Calculated properties

Cu2ZnGeTe3S (No. 8) by Meep, on r2SCAN+rVV10 -> wire grid polarizer contrast ratio at 365 nm 23.3 dB, WGP transmission T (λ = 365 nm) 68 %
Zr2NiAl3 (R-3m), (02-21) surface by DFT-r2SCAN -> work function 3.94 eV
Mg3ZnO4 (Pm-3m) by DFT-HSE06 -> V/N 9.4 A^3/atom
CsMoBr6 (R-3m) by r2SCAN+U+rVV10 -> calculated bandgap 0.08 eV